Simulation summary

Compound & Symmetry & System & Functional & Remark & Result \\
\hline
TiPtPd2 & P4/mmm & - & SCAN & - & electronic DOS in a window of about ±0.2 eV centered on the Fermi energy 0.272 states/eV per atom; avg. Fermi velocity vF 3.029 10⁵ m/s \\
tetragonal Hf₄SiP & I422, #97 & - & GGA-PBEsol & - & electronic DOS in a window of about ±0.2 eV centered on the Fermi energy 0.336 states/eV per atom; arithmetic mean of the Voigt and Reuss shear moduli 111.4 GPa; VRH-averaged elastic modulus E 269.7 GPa; C11 292.3 GPa; C12 94.86 GPa; C13 84.52 GPa \\
Pt2Al3 & R-3m & - & HISS & doubtful & electronic DOS in a window of about ±0.2 eV centered on the Fermi energy 0.227 states/eV per atom \\
hexagonal GaHf₂N & P6₃/mmc, #194 & +0.5% [11̄00] uniaxial strain & LAK & - & electronic DOS in a window of about ±0.2 eV centered on the Fermi energy 0.287 states/eV per atom \\